Computed values

Ag3Te [I4/mmm], (100) surface, 8.5 Å film by DFT (PBEsol) -> density of electronic states g(E) within roughly 0.2 eV on either side of the Fermi level 0.135 states/eV per atom
Hf$_{5}$Ga [Cmmm, orthorhombic], (010)-oriented surface, 6.5 Å thick film by SCAN+rVV10 -> density of electronic states g(E) within roughly 0.2 eV on either side of the Fermi level 1.732 states/eV per atom